Simulation summary

| compound | symmetry | system | method | remark | result |
|---|---|---|---|---|---|
| SrPt2PbGe | P4/nmm | - | PBEsol | without LO-TO splitting | highest-frequency Γ mode without LO–TO splitting 234 cm⁻¹ |
| NbZrV2Se8 | P2/m | under an applied pressure of 1 GPa | rev-vdW-DF2 | - | density of electronic states g(E) within roughly 0.4 eV on either side of the Fermi level 0.631 states/eV per atom; degree of spin polarisation around EF 24.05 %; largest local spin magnetic moment μ_spin 0.927 μ_B |